Compound & Case & Functional & Remark & Result \\
\hline
melt-quenched amorphous InGaZnO$_{4}$ (quench rate 3 K/ps) & Zn atom (bonded to 4 O; 3.95 Å from the defect) at an O vacancy (charge 0; the missing O was bonded to 2 In and 1 Ga; nearest metals Ga at 1.5 Å, In at 1.8 Å, In at 2.4 Å, Zn at 3.2 Å and Zn at 3.2 Å) & HSE06 on r2SCAN geometries & such values missed their lab check; a learned potential made the glass & QCC C_Q for Zn-67 10.8 MHz \\
amorphous In-Zn-O with In:Zn = 1:5 & Zn atom (bonded to 5 O; 3.42 Å from the defect) at interstitial H (charge -1; as H on metal; nearest metals Zn at 1.6 Å, In at 2.1 Å, Zn at 2.6 Å, Zn at 3.2 Å and Zn at 3.2 Å) & r²SCAN & such values missed their lab check; a learned potential made the glass; usually not the lowest form at this charge & QCC C_Q for Zn-67 -20.5 MHz; quadrupolar asymmetry 0.73 \\
amorphous InGaZnO_x (In/Ga/Zn molar ratio 4/2/3) & Zn atom (bonded to 4 O; to 5 O without the defect; 3.96 Å from the defect) at interstitial H (charge -1; as a hydroxyl; nearest metals In at 2.3 Å, Zn at 2.5 Å, In at 2.6 Å, Zn at 2.8 Å and In at 2.9 Å) & LAK on r2SCAN geometries & such values missed their lab check; a learned potential made the glass; metals trap two of the electrons, and in HSE06 such forms are almost never as stable as charge +1; includes a lasting rearrangement of the glass; the sign means little, as η is near 1 & QCC C_Q for Zn-67 -19.4 MHz \\
amorphous InGaZnO_x (In/Ga/Zn molar ratio 1/1/2) & Zn atom (bonded to 4 O; to 5 O without the defect; 3.25 Å from the defect) at interstitial H (charge -1; as H on metal; nearest metals Ga at 1.7 Å, In at 1.9 Å, Zn at 2.7 Å, In at 3.1 Å and Zn at 3.2 Å) & LAK on r2SCAN geometries & such values missed their lab check; a learned potential made the glass; usually not the lowest form at this charge & QCC C_Q for Zn-67 -22.5 MHz \\